Computed values

SiBr3/TiSi(210) adsorption system (Si-terminated surface, crystal axes chosen so that b < c < a) by r²SCAN+rVV10//rev-vdW-DF2 (remark: the same calculation in rev-vdW-DF2 missed its lab check; some starts fell apart, so it may be short-lived) => formation energy (gas-phase references: HBr, SiH4, H2) -4.21 eV
SiH3Cl_ads → SiH3_ads + Cl_ads on silicon-terminated tetragonal MoSi2(112) by RPBE//rev-vdW-DF2 (remark: not checked against measurements) => energy change of the surface reaction, each species adsorbed on its own -1.22 eV
TiN (Fm-3m), free-standing (100) nanofilm (thickness 0.64 nm), 3-atomic-layer-thick film by DFT-r2SCAN (remark: not checked against measurements) => energy per atom relative to the bulk crystal at 0 K 0.274 eV per atom, surface excess energy based on nominal area at 0 K 1.47 J/m^2
silicon (100)-(2×1) with a single fluorine on each dimer atom, etch step (*Ge)(*Si)SiF2 → the surface without it + SiF2(g) (SiF2 leaving; once the site has reacted with 1 F2; Ge in place of one of the site's Si neighbours), 1.18 nm^2 surface supercell by HSE06-D3(BJ)//r²SCAN+rVV10 (remark: r2SCAN+rVV10 missed its lab check on desorption) => reaction energy with the separated products as the final state 3.12 eV, energy of the desorbed gaseous product relative to its adsorbed state 0.43 eV